HgZnTe2(11-20) surface (R3m, rhombohedral), 8.9 Å thick by HSE -> theoretical electronic band gap 1.84 eV
HgZnO2 (P3m1, trigonal), P_O (4-fold site), 1/18 substitution by WC -> total spin magnetic moment of the cell 1.067 Bohr magnetons, highest spin magnetic moment among all atomic sites 0.318 Bohr magnetons
BaCaZrTiO6 (F-43m, cubic) by rigid-ion Morse (force field) (remark: doubtful: the cell and its end members may not have kept one structure) -> alloy formation enthalpy from the Fm-3m parent compounds Ba2ZrTiO6 and Ca2ZrTiO6 11.66 meV/atom
TiNbO4(100) surface (I-4m2, tetragonal), 7.8 Å thick by GGA-PBEsol -> average DOS within approximately ±0.2 eV of the Fermi level 0.178 states/eV per atom